First-principles data

compound	space group	theory	atomic volume [Å3/atom]
Pb₂YTaF₁₂	C222, #21	PBEsol	14.4
CdHgSTe	P3m1, #156	PBE	31.6